Calculated properties

1. W3MoS5Se3 [P3m1], +1.6% uniaxial strain along [11-20], other dimensions held: HSE06+D3(BJ) lowest optical phonon at the zone centre (negative if imaginary) 21.65 cm⁻¹
2. sudovikovite (platinum diselenide), [11-20], [0001] shear strain component = +2.25%: HSE06+D3(BJ) (remark: doubtful: it relaxed to a cell whose proportions differ from the given one's by over 8%) lowest optical phonon at the zone centre (negative if imaginary) 187.3 cm⁻¹
3. cubic MgNiPtZn [F-43m, No. 216]: MACE-MPA-0 (machine-learned potential) lowest optical phonon at the zone centre (negative if imaginary) 126.0 cm⁻¹
4. monoclinic Sr2YNbO6 (strontium yttrium niobate) [C2/m, No. 12]: MACE-MPA-0+D3(BJ) (machine-learned potential) lowest optical phonon at the zone centre (negative if imaginary) 51.18 cm⁻¹
5. cubic TaRh2Al [Fm-3m, No. 225]: MACE-MPA-0 (machine-learned potential) lowest optical phonon at the zone centre (negative if imaginary) 125.4 cm⁻¹
6. orthorhombic TaMoCN [Imm2, No. 44]: DFT-PBEsol lowest optical phonon at the zone centre (negative if imaginary) 184.6 cm⁻¹
7. MgGa2Se4 [Fd-3m]: MACE-MPA-0 (machine-learned potential) lowest optical phonon at the zone centre (negative if imaginary) 42.35 cm⁻¹
8. cubic CsGaH4 [F-43m, No. 216]: DFT-r2SCAN lowest optical phonon at the zone centre (negative if imaginary) 73.15 cm⁻¹, mean electronic relative permittivity 2.489, long-wavelength refractive index (mean over directions) 1.578, birefringence (extraordinary less ordinary index) 0.000
9. NiF3 [Pm-3m]: DFT-r2SCAN lowest optical phonon at the zone centre (negative if imaginary) 136.5 cm⁻¹
10. rhombohedral WTi2ZrC4 [R3m, No. 160]: MACE-MPA-0 (machine-learned potential) lowest optical phonon at the zone centre (negative if imaginary) 84.66 cm⁻¹
11. orthorhombic CoIrGe2 [Pmn21, No. 31], -1% [010] uniaxial strain: DFT-HSE06 (remark: doubtful: it relaxed to a cell whose proportions differ from the given one's by over 8%) lowest optical phonon at the zone centre (negative if imaginary) 85.07 cm⁻¹
12. orthorhombic SrCaPd2Zn [Imm2, No. 44]: DFT-HSE06 lowest optical phonon at the zone centre (negative if imaginary) 86.20 cm⁻¹
13. LaPtCu4 [F-43m]: DFT-HSE06 lowest optical phonon at the zone centre (negative if imaginary) 62.23 cm⁻¹
14. tetragonal Na2AlGaSe4 [I-42m, No. 121]: DFT-r2SCAN lowest optical phonon at the zone centre (negative if imaginary) 66.39 cm⁻¹, mean electronic relative permittivity 5.375, long-wavelength refractive index (mean over directions) 2.318, birefringence (extraordinary less ordinary index) 0.262
15. trigonal Mg2SrS3 [P-3m1, No. 164]: MACE-MPA-0 (machine-learned potential) lowest optical phonon at the zone centre (negative if imaginary) 95.44 cm⁻¹
16. rhombohedral BeZn4SSe4 [R3m, No. 160], using the BeCd4SSe4 cell parameters: DFT-r2SCAN lowest optical phonon at the zone centre (negative if imaginary) 40.86 cm⁻¹, mean electronic relative permittivity 6.320, long-wavelength refractive index (mean over directions) 2.514